With PBEsol, we obtain for a neutral cobalt antisite on the titanium site in TiCoCuO4 [Imma, orthorhombic] (28-atom cell, μ_i = μ_i(pure element)) a formation energy of 5.30 eV.
With MACE-MPA-0 (machine-learned potential), we obtain for the Al3Rh (110) surface [P4/mmm, tetragonal] (10.1 Å slab) a surface energy of 1.27 J/m2.